First-principles data

According to r2SCAN+rVV10, the etch step (*O)2SiF2 + HF(g) → (*O)SiF3 + *OH (HF breaking the Si-O back bond; once the site has reacted with 2 HF) on bare α-quartz SiO2(0001), closed by siloxane bridges (1.44 nm² cell) (remark: not checked against measurements) has an adsorption energy before reaction (negative if bound) of -0.28 eV, a reaction energy (from the separated reactants to the product) of -0.41 eV and a reaction energy (from the separated reactants to the product, at the best site found) of -0.61 eV.